When the scandium oxide Sc2O (I41/amd, No. 141) is calculated with isotropic Eliashberg theory in r2SCAN, the superconducting temperature by isotropic Eliashberg theory in r2SCAN, with any correction for spin-orbit coupling is 0.0 K.
We ran r²SCAN on the lithium silver lead telluride LiAgPbTe2 (P3m1, No. 156) and found that its magnetic moment is 0.00 μB/atom.
When Nb2Fe2Pb3BaO12 (P42nm, No. 102) is calculated with r²SCAN, the volume is 13.6 Å³/atom.
We ran r²SCAN on BC (Fm-3m, No. 225) and found that its magnetic moment is 0.00 μB/atom.
When lanthanum stannate(110) (Fd-3m, No. 227) is calculated with r²SCAN, the surface energy is 1.86 J/m2.
We ran revTPSS on the Ti-Mo compound TiMo2 (P-3m1, No. 164) and found that its computed band gap is 0.00 eV.
We ran PBEsol, with HSE06's band energies on TlYTe2 (R-3m) (carriers: electrons) and found that its electrons' density-of-states mass on HSE06's bands is 2.86 mₑ.
We ran r²SCAN on PtIn2 (Fm-3m) and found that its width of the hyperbolic range of photon energy is 0.00 eV, its chroma C* is 29, its lightness L* is 83, its redness a* is 7, its yellowness b* is 28 and its least plasma energy over polarisations is 7.96 eV.
When the Sm-Mn-Ga compound SmMnGa (Pnma, No. 62) (double counting: fixed, bands: r2scan, kelvin: 600) is calculated with r2SCAN+DMFT at 600 K with a fixed double counting, paramagnetic, with an assumed rate for phonons, the resistivity at 600 K by DMFT is 234 μΩ cm and the paramagnet's Seebeck coefficient at 600 K by DMFT is -1 μV/K.
When the lithium indium aluminum telluride Li3In2AlTe6 (I-42d, No. 122) (gap: G0W0, wavelength: 248, period: 100, width: 30, height: 150) is calculated with Meep, on r2SCAN with the gap of G0W0@r2SCAN, the wire-grid extinction ratio at 248 nm is 34.8 dB and the wire-grid transmittance at 248 nm is 43 %.
When CoSbSe (Pbca) is calculated with r²SCAN, the density is 7.85 g/cm³, the energy above competing phases is 8 meV/atom and the cohesive energy is 3.56 eV/atom. Measurements on CoSbSe (marcasite type, Pnnm) find a density of 7.68 g/cm³ (298 K, X-ray density).
When the scandium titanium oxide Sc4TiO8 (Amm2, No. 38) is calculated with r²SCAN, the computed least direct gap is 3.75 eV.
When the titanium tin telluride Ti6SnTe (Pm-3, No. 200) is calculated with r2SCAN+rVV10, the largest atomic moment is 0.57 μB, the magnetisation is 0.41 T, the size of the spin polarisation at Fermi level is 5 % and the lead of parallel spins over the best other order is 4 meV per magnetic atom.
When the silver scandium selenide AgScSe2 (P3m1, No. 156) is calculated with r²SCAN, the volume is 23.9 Å³/atom.
We ran r2SCAN+rVV10 on the (110) facet of silver magnesium telluride Ag2MgTe2 (P42/nmc, No. 137) (remark: perhaps lowered by a distortion) and found that its surface energy is 0.37 J/m2.
When manganous chloride (Fd-3m, No. 227) (temperature: 300) is calculated with r2SCAN+U+rVV10, the share of the heat-carrying phonons' scattering that is by four-phonon collisions at 300 K by the Boltzmann equation in r2SCAN+U is 9.0 % and the free path beyond which half of the heat is carried at 300 K by the Boltzmann equation in r2SCAN+U is 38.0 nm.